Computed values

Task: estimate the r2SCAN meta-GGA result for orthorhombic InAu2Sc (Cmcm, orthorhombic).
Answer: density 11.49 g/cm³, energy above competing phases 30 meV/atom, cohesive energy 3.99 eV/atom and states at Fermi level 0.46 per eV per atom

Task: estimate the r2SCAN meta-GGA result for tetragonal CrTa4Si3 (I4/mcm, tetragonal).
Answer: density 11.82 g/cm³, energy above competing phases 22 meV/atom, cohesive energy 6.72 eV/atom and states at Fermi level 0.45 per eV per atom

Q: What does r2SCAN+rVV10 give for cubic antiperovskite BiSr3N?
A: The density is 5.74 g/cm³, the energy above competing phases is -173 meV/atom and the cohesive energy is 3.75 eV/atom.

Q: What does r2SCAN+rVV10 give for orthorhombic InPb2Te2I (Immm, orthorhombic)?
A: The density is 7.03 g/cm³ and the cohesive energy is 3.02 eV/atom.